First-principles data

Compound & Space group & Functional & Remark & Energy of mixing from Ca4Au3Zn and Ca4Pd3Zn in the Pmm2 structure [meV/atom] \\
\hline
Zn₂Au₃Pd₃Ca₈ & Fmm2, No. 42 & OFR2 & doubtful: it includes the strain energy of another functional's geometry & -10.32 \\